Calculated properties

r²SCAN run on ordered AlAs0.4Sb0.6 (R3m, No. 160), lattice parameters set to Ga5As2Sb3 values (remark: without LO-TO splitting) finished: highest optical phonon frequency at Γ = 375 cm-1
MS1 run on As3CdFeSbSn2 (Cm, No. 8) (remark: not the ground state; doubtful: it includes the strain energy of another functional's geometry) finished: heat of formation = 0.01 eV/atom
rSCAN run on Si3C2Ge (Cm) finished: density of states within about 0.4 eV of the Fermi energy = 0.137 states/eV per atom
r2SCANh run on ordered In0.375Ga0.625P0.25As0.75 (R3m, No. 160), [1-100]–[0001] shear strain: +1.2% finished: theoretical energy band gap = 0.81 eV
r2SCAN+D3(BJ)-ATM run on FrScSe2 (francium scandium selenide) (R-3m, No. 166), lattice parameters set to FrLuSe2 values finished: εs = 16.6
GGA-PBEsol run on Hg6SSe2Te3 (Pm, No. 6) (remark: without LO-TO splitting) finished: highest optical phonon frequency at Γ = 235 cm-1
HISS run on CaO8SeZr2 (Cmmm, No. 65), lattice parameters set to CaZr2TeO8 values finished: theoretical direct gap Eg,dir = 4.234 eV
GFN1-xTB (tight binding) run on ordered AlAs0.5P0.25Sb0.25 (I-4, No. 82), lattice parameters set to Ga4As2PSb values finished: lowest zone-center optical phonon frequency (negative if imaginary) = 71.05 cm-1
HSE run on Ca2PtIn (P4/mmm) (remark: doubtful: it relaxed to a cell whose proportions differ from the given one's by over 8%) finished: V/N = 25.2 Å3/atom
GGA-PBEsol run on Sr3Ca3SnS8 (strontium calcium tin sulfide) (R-3m, No. 166) (remark: doubtful) finished: ε∞ (isotropic average) = 5.104, n∞ (orientational average) = 2.259
TM run on Al2As2InP (I-4m2, No. 119) finished: hole eff. mass (directional harmonic avg.) = 0.246 m₀
LAK run on ordered Ga0.5In0.5As0.5Sb0.5 (P3m1, No. 156) (remark: doubtful: it includes the strain energy of another functional's geometry) finished: heat of formation = -0.33 eV/atom